| Compound | Method | Result |
|---|---|---|
| cubic SrTiO3(110) on top of cubic PbTe(110) | r2SCAN+rVV10 with HSE06 band edges | valence band discontinuity ΔE_v (positive if higher in SrTiO3) -2.82 eV; conduction band discontinuity ΔE_c (positive if higher in SrTiO3) 0.134 eV |
| cubic Si(110) on top of orthorhombic perovskite YScO3(100) | r2SCAN+rVV10 with HSE06 band edges | valence band discontinuity ΔE_v (positive if higher in Si) 4.31 eV; conduction band discontinuity ΔE_c (positive if higher in Si) -0.874 eV |